DFT results

## Nb3Al8 (space group C2/m)
PET-OMAD-S (machine-learned potential) results
formation enthalpy: -0.4 eV atom⁻¹

## Ag₂Al₇ (space group P3̄1m)
DFT (LDA) results
remark: doubtful
electronic density of states near the Fermi level (within about 0.2 eV): 0.315 states/eV per atom